Ti5Nb3N10 [Amm2, orthorhombic] by r²SCAN => enthalpy of formation -1.51 eV atom⁻¹
CeHf3O8 [P-1, triclinic] by r²SCAN => enthalpy of formation -3.72 eV atom⁻¹
Sr2ZnO3 [C2/c, monoclinic] by HSE06 => enthalpy of formation -2.34 eV atom⁻¹
Zn7BeTeSe7 [R3m, rhombohedral] by r²SCAN => enthalpy of formation -0.79 eV atom⁻¹
Na5InO4 [Pmmn, orthorhombic] by HSE06 => enthalpy of formation -1.41 eV atom⁻¹
Co2RhPd2 [I4/mmm, tetragonal] by r²SCAN => enthalpy of formation 0.00 eV atom⁻¹
Hf11Mn2Os8Ir3 [P-3m1, trigonal] by r²SCAN => enthalpy of formation -0.71 eV atom⁻¹
MnNbO5 [P4/n, tetragonal] by r2SCAN+rVV10 => enthalpy of formation -2.17 eV atom⁻¹
CaPt [P213, cubic] by r²SCAN => enthalpy of formation -0.77 eV atom⁻¹
ScInSe3 [Cmc21, orthorhombic] by r2SCAN+rVV10 => enthalpy of formation -1.29 eV atom⁻¹
Zn3Ga2Al4Se12 [C2, monoclinic] by r2SCAN+rVV10 => enthalpy of formation -0.88 eV atom⁻¹
MgInSbTe [I212121, orthorhombic] by r2SCAN+rVV10 => enthalpy of formation -0.50 eV atom⁻¹
CrReO6 [Fm-3m, cubic] by r²SCAN => enthalpy of formation -1.59 eV atom⁻¹
Ta4Rh13Pt3 [P4/mmm, tetragonal] by r²SCAN => enthalpy of formation -0.53 eV atom⁻¹
MgAlSbTe [Pmn21, orthorhombic] by HSEsol => enthalpy of formation -0.59 eV atom⁻¹
CaY7Ag2GeSi6As3 [Cm, monoclinic] by r²SCAN => enthalpy of formation -0.99 eV atom⁻¹
beta-cristobalite-type GeO2 [I-42d, tetragonal] by HSE06 => enthalpy of formation -1.69 eV atom⁻¹ [lab value: GeO2 (phase not stated): formation enthalpy = -560.8 kJ/mol, or -1.937 eV/atom]
LiCdInO3 [Imm2, orthorhombic] by r²SCAN => enthalpy of formation -1.69 eV atom⁻¹
Sr8NiFe6RhO24 [Pm-3m] by r²SCAN => enthalpy of formation -2.17 eV atom⁻¹
Nb2In2C [P63/mmc, hexagonal] by r²SCAN => enthalpy of formation -0.42 eV atom⁻¹
beta-Rb2C2O4 by r²SCAN => enthalpy of formation -1.66 eV atom⁻¹
rock-salt GeS [Fm-3m] by r2SCAN+D4 => enthalpy of formation -0.17 eV atom⁻¹ [lab value: GeS (Pnma): formation enthalpy = -0.358 eV/atom (298 K)]
LuScSeS [P63mc, hexagonal], no spin by r²SCAN => enthalpy of formation -1.99 eV atom⁻¹
Y4GaSe8 [F-43m, cubic] by r2SCAN+rVV10 => enthalpy of formation -1.66 eV atom⁻¹
monoclinic La2NiMnO6 by r2SCAN+U => enthalpy of formation -2.84 eV atom⁻¹
Na12BiNb3O16 [R3m, rhombohedral] by r²SCAN => enthalpy of formation -2.20 eV atom⁻¹
UHf22SnO24N16 [P1, triclinic] by r2SCANh => enthalpy of formation -2.88 eV atom⁻¹
Be5O4Te [P-421m, tetragonal] by HSEsol => enthalpy of formation -2.28 eV atom⁻¹
CsAgF4 [Cmc21, orthorhombic] by r2SCAN+rVV10 => enthalpy of formation -1.92 eV atom⁻¹
Ge2P2Se6 [Pc] by HSE06+D3 => enthalpy of formation -0.17 eV atom⁻¹
Mg9NiAu6 [Pm-3m, cubic] by r²SCAN => enthalpy of formation -0.48 eV atom⁻¹
Fe2CrV3O12 [P-1, triclinic] by r2SCAN+U => enthalpy of formation -2.17 eV atom⁻¹